1. HfMo₁₁Ge₄ (space group Cc, no. 9), far pair: DFT-PBEsol density of states within about 0.4 eV of the Fermi energy 0.475 states/eV per atom
2. (100) Fe₂Zr₂CSi₂ surface (space group C2/m, no. 12), 11.9 Å film: DFT-PBEsol nearest-neighbor distance averaged over all atoms 2.077 angstrom, extent of the slab's atomic coordinates along the surface normal 11.08 angstrom, shortest nearest-neighbor distance 1.735 angstrom